| crystal | system | method | result |
|---|---|---|---|
| tetragonal (P42/nmc) Hf0.5Zr0.5O2 | clamped to the polar phase's (111) plane at -1% biaxial strain, in its own lowest orientation, one quasi-random Hf16Zr16O64 cell | r²SCAN+rVV10 | mean Bader charge of Hf 2.74 e; mean Bader charge of Zr 2.70 e; mean Bader charge of O -1.36 e |
| orthorhombic HfO2 (space group Pbca, antipolar) | lattice-matched to the polar phase's (101) plane under 0% biaxial strain, in its own preferred orientation by energy | r²SCAN+rVV10 | mean Bader charge of Hf 2.73 e; mean Bader charge of O -1.37 e |